Within r²SCAN, NiZrF6 [#148] is found to have an enthalpy of formation of -3.35 eV per atom.
Within r2SCAN+D3(BJ), pyrochlore Lu2Hf2O7 is found to have an enthalpy of formation of -3.80 eV per atom.
Within MS2, TiAl3Co4 [#229] (remark: doubtful: it includes the strain energy of another functional's geometry) is found to have an enthalpy of formation of -0.63 eV per atom.
Within LDA, MgCdPb2Sb4 [#82] (remark: doubtful: it includes the strain energy of another functional's geometry) is found to have an enthalpy of formation of 0.08 eV per atom.